amorphous Sb44S56
functional: r2SCAN with HSE06's shift
remark: a learned potential made the glass
refractive index at a wavelength of 1550 nm: 2.965